Crystal; Symmetry; Method; Mean atomic volume [A^3/atom]
BaSrMo2O6; Fm-3m; r2SCAN meta-GGA; 13
Cd3BeTe4; I-42m; r2SCAN+rVV10; 31